Simulation summary

r²SCAN gives GeO2 (C2/c) a mean Bader charge on germanium atoms of 2.58 e and a mean Bader charge on oxygen atoms of -1.29 e.
r²SCAN predicts that double perovskite O6SbSr2Tm has a rigidity modulus of 83.8 GPa, an E-modulus of 212 GPa, a Poisson ratio (ν) of 0.27, a mass per unit volume of 6.78 g/cc, an inverse volume compressibility of 152 GPa and an elastic anisotropy index Aᵁ of 0.09. In experiments on O6SbSr2Tm (tetragonal), the density is 6.86 g/cm³.
r²SCAN gives K3O8P2Pr (P21/m, no. 11) a P–O nearest-neighbor distance of 1.52 angstrom, a Pr–O nearest-neighbor distance of 2.37 angstrom and a K–O nearest-neighbor distance of 2.68 angstrom.
r²SCAN+U gives F15Fe5K3 (Pbam, no. 55) a mean Bader charge on potassium atoms of 0.91 e, a mean Bader charge on iron atoms of 1.83 e and a mean Bader charge on fluorine atoms of -0.79 e.